Q: What does DFT-PBEsol give for In$_{6}$CS [P-6m2]?
A: The electronic DOS in a window of about ±0.2 eV centered on the Fermi energy is 0.572 states/eV per atom.

Task: estimate the DFT-PBEsol result for Ta$_{2}$Nb$_{2}$Mo$_{2}$C$_{3}$ [C2/m] (biaxial ε$_{∥}$ = +3%, (001) plane).
Answer: electronic DOS in a window of about ±0.2 eV centered on the Fermi energy 0.414 states/eV per atom, ΔE vs. the undeformed cell 36.66 meV per atom and average in-plane stress (tensile positive) 14.44 GPa

Task: estimate the DFT (r2SCAN) result for HfMoN$_{2}$ [P-3m1] (biaxial ε$_{∥}$ = -1.6%, (11-20) plane).
Answer: electronic DOS in a window of about ±0.2 eV centered on the Fermi energy 0.297 states/eV per atom, mean Fermi speed 3.812 10⁵ m/s, ΔE vs. the undeformed cell 11.83 meV per atom and average in-plane stress (tensile positive) -10.97 GPa

Task: estimate the DFT (r2SCAN) result for Zn3Ge [I4/mmm].
Answer: electronic DOS in a window of about ±0.2 eV centered on the Fermi energy 0.290 states/eV per atom and mean Fermi speed 13.84 10⁵ m/s

Q: What does DFT (LDA) give for ScTaGe$_{4}$ [F222] (+1.6% [100] uniaxial strain)?
A: The electronic DOS in a window of about ±0.2 eV centered on the Fermi energy is 0.355 states/eV per atom.

Q: What does DFT (r2SCAN) give for AlCu [R-3m] (biaxial ε$_{∥}$ = +0.5%, (10-10) plane)?
A: The electronic DOS in a window of about ±0.2 eV centered on the Fermi energy is 0.297 states/eV per atom.

Q: What does DFT (r2SCAN) give for AlVGe2 [R3m]?
A: The electronic DOS in a window of about ±0.2 eV centered on the Fermi energy is 0.697 states/eV per atom and the mean Fermi speed is 4.594 10⁵ m/s.

Task: estimate the LAK result for ZrNb$_{2}$MoN$_{4}$ [P2/m].
Answer: electronic DOS in a window of about ±0.2 eV centered on the Fermi energy 0.268 states/eV per atom

Task: estimate the DFT-PBEsol result for RuMoCN [P-6m2].
Answer: electronic DOS in a window of about ±0.2 eV centered on the Fermi energy 0.683 states/eV per atom

Task: estimate the GFN1-xTB (tight binding) result for NbWS4 [P-6m2].
Answer: electronic DOS in a window of about ±0.2 eV centered on the Fermi energy 0.740 states/eV per atom, VRH shear modulus G 21.63 GPa, Young's modulus E in the Hill approximation 57.59 GPa, elastic constant C$_{11}$ 153.8 GPa, elastic constant C$_{12}$ 41.04 GPa and elastic constant C$_{13}$ 14.26 GPa

Q: What does r2SCAN+rVV10 give for MnPtAgGa [F-43m]?
A: The electronic DOS in a window of about ±0.2 eV centered on the Fermi energy is 0.357 states/eV per atom, the mean Fermi speed is 8.572 10⁵ m/s, the spin polarization ratio near the Fermi energy is -15.13 % and the largest local spin magnetic moment μ$_{spin}$ is 4.021 μB.

Q: What does DFT-PBE give for Ru$_{2}$PtNi [P2/m] (P = 12 GPa)?
A: The electronic DOS in a window of about ±0.2 eV centered on the Fermi energy is 1.461 states/eV per atom and the mean Fermi speed is 3.142 10⁵ m/s.

Q: What does DFT-PBE give for NbRu [P4/mmm] (-2.4% [110] uniaxial strain)?
A: The electronic DOS in a window of about ±0.2 eV centered on the Fermi energy is 1.180 states/eV per atom, the mean Fermi speed is 4.595 10⁵ m/s and the stress along the uniaxial loading direction (positive for tension) is -3.745 GPa.

Q: What does WC give for Ni$_{2}$PdIn$_{3}$ [Cmmm]?
A: The electronic DOS in a window of about ±0.2 eV centered on the Fermi energy is 0.507 states/eV per atom.

Task: estimate the RPBE+SOC result for titanium trialuminide [P4/mmm].
Answer: electronic DOS in a window of about ±0.2 eV centered on the Fermi energy 0.781 states/eV per atom and mean Fermi speed 4.016 10⁵ m/s

Q: What does DFT-PBEsol give for Ta$_{2}$S$_{5}$ [Cmmm]?
A: The electronic DOS in a window of about ±0.2 eV centered on the Fermi energy is 0.530 states/eV per atom.